First-principles data

[r2SCAN] Mg solute atom at the Σ9 (114) symmetric tilt grain boundary about the [1-10] axis in body-centred cubic W, solute swapped for a W atom 2.0 Å from the plane of the boundary, one per 0.85 nm² of boundary area (remark: this method missed its lab check): energy change on moving the solute from a substitutional site in bulk W to the segregation site = -0.29 eV